Calculated properties

The neutral O vacancy ($\mathrm{V_{O}}$) (site 2 of 4) in Ba$_{2}$SrTi$_{3}$O$_{9}$ (space group Cmm2) (30-atom cell, from the pure elements) was studied in DFT (PBEsol), where its formation energy equals 5.33 eV.
As on the Se site ($\mathrm{As_{Se}}$) (site 2 of 5) in Sn$_{4}$S$_{3}$Se$_{5}$ (space group P3m1) (1 in 15) was studied in HSE06+D3(BJ) (remark: doubtful: a missing or small moment may come from starting with too little spin, or none), where its computed widest gap near the Fermi level equals 0.833 eV, its net spin moment of the cell equals 0.000 μB and its largest spin moment on one atom equals 0.000 μB.
Within SCAN+rVV10, a neutral interstitial C atom ($\mathrm{C_{i}}$) in Fe$_{3}$Sn$_{7}$ (space group Im$\bar{3}$m) (40-atom cell) is found to have a computed gap between filled and empty levels of 0.000 eV.
A (11$\bar{2}$0)-oriented surface of VMoC (space group P3m1) (7.4 Å film) was studied in DFT (PBEsol), where its surface energy equals 3.71 J/m².
Within DFT (PBEsol), LiNb$_{3}$O$_{8}$ (space group P2$_{1}$/c) is found to have a mean electronic relative permittivity of 5.683 and a long-wavelength refractive index (mean over directions) of 2.384.
Within EAM (force field), Co$_{2}$PtNi$_{2}$ (space group C2/m) is found to have a bulk modulus of 195 GPa.
Within DFT (PBEsol), a (100)-oriented surface of Ag$_{3}$Al (space group C2/m) (10.0 Å film) is found to have a surface energy of 1.22 J/m².
Within DFT-LDA, Se on the Te site ($\mathrm{Se_{Te}}$) in Sc$_{4}$CuTe (space group P2$_{1}$/m) (1 in 4) is found to have a density of states within about 0.4 eV of the Fermi level of 1.152 states/eV per atom.
A (100)-oriented surface of HfNiGe (space group Pnma) (6.4 Å film) was studied in HSE06 hybrid DFT, where its density of states within about 0.2 eV of the Fermi level equals 0.294 states/eV per atom.
The neutral Cu vacancy ($\mathrm{V_{Cu}}$) (5-fold site) in RuCu$_{2}$O$_{5}$ (space group C2/m) (32-atom cell, from the pure elements) was studied in DFT (PBEsol), where its formation energy equals 1.21 eV.
Within v2-sregTM, a (11$\bar{2}$0)-oriented surface of HgBi$_{2}$ (space group P$\bar{3}$m1) (9.0 Å film) is found to have an electron affinity of 3.66 eV.
The neutral Sc vacancy ($\mathrm{V_{Sc}}$) in ScPt$_{2}$Zn (space group I4/mmm) (32-atom cell) was studied in DFT (PBEsol), where its density of states within about 0.4 eV of the Fermi level equals 0.310 states/eV per atom.
Within DFT (PBEsol), In on the Pt site ($\mathrm{In_{Pt}}$) in K$_{3}$PtH$_{5}$ (space group P4/mbm) (1 in 4) is found to have a computed widest gap near the Fermi level of 2.819 eV and a computed gap between filled and empty levels of 0.000 eV.
Within r2SCAN meta-GGA, a (100)-oriented surface of SrAu$_{2}$Al$_{2}$ (space group P4/nmm) (6.7 Å film) (remark: doubtful) is found to have a density of states within about 0.2 eV of the Fermi level of 0.468 states/eV per atom.
MgZn$_{3}$Cd$_{2}$S$_{4}$Se$_{2}$ (space group P1) was studied in SCAN0, where its computed band gap equals 3.71 eV.
Within DFT-LDA, Lu on the Np site ($\mathrm{Lu_{Np}}$) in NpCuPO (space group P4/nmm) (1 in 8) (remark: doubtful: it includes the strain energy of another functional's geometry) is found to have a substitution energy of -1.41 eV.